Calculated properties

According to PBEsol, cubic barium fluoride [Fm-3m] (initial structure: fluorite) has a lowest zone-center optical phonon frequency (negative if imaginary) of 180.3 cm-1, a directionally averaged lattice thermal conductivity κL at room temperature of 6.268 W m⁻¹ K⁻¹ and an isotropic average of the lattice thermal conductivity tensor at room temperature in the absence of isotopic disorder of 6.281 W m⁻¹ K⁻¹. In experiments on it, the thermal conductivity is 11.7 W/(m K).
According to PET-OMAD-S (machine-learned potential), BaSb2O6 (barium antimonate) [P4/mmm] (+2% biaxial strain in (001), no Poisson relaxation) has a lowest zone-center optical phonon frequency (negative if imaginary) of 85.03 cm-1.
At the r2SCAN level, InCuCs2Cl6 [Fm-3m] (remark: doubtful) shows a lowest zone-center optical phonon frequency (negative if imaginary) of 47.04 cm-1.
At the r2SCAN level, lithium niobate-type magnesium metatitanate (under uniaxial strain of +2% in the [11-20] direction) shows a lowest zone-center optical phonon frequency (negative if imaginary) of 244.3 cm-1, a mean high-frequency relative permittivity of 4.696 and a mean long-wavelength refractive index of 2.167. Measurements on unstrained MgTiO3 (geikielite (hexagonal), R-3) find a refractive index of 2.19 (mean index).
At the PBEsol level, K2RbFrOI2 [I4mm] shows a lowest zone-center optical phonon frequency (negative if imaginary) of 30.97 cm-1, a mean high-frequency relative permittivity of 3.200 and a mean long-wavelength refractive index of 1.789.
At the SG4 level, AgRbSb2S4 [C2] (cell parameters taken from RbKSb2S4) (remark: doubtful: a control may not isolate what it is meant to, or may not be quite as described) shows a lowest zone-center optical phonon frequency (negative if imaginary) of -66.84 cm-1.
According to PET-MAD-S 1.6 (machine-learned potential), AlB3As4 [R3m] (20 GPa) has a lowest zone-center optical phonon frequency (negative if imaginary) of 55.54 cm-1.
At the PBEsol level, SnLiCsF6 [P312] (cell parameters taken from CsLiTiF6) shows a lowest zone-center optical phonon frequency (negative if imaginary) of 53.93 cm-1, a mean high-frequency relative permittivity of 2.092, a mean long-wavelength refractive index of 1.446 and a birefringence Δn (ne − no) of 0.005.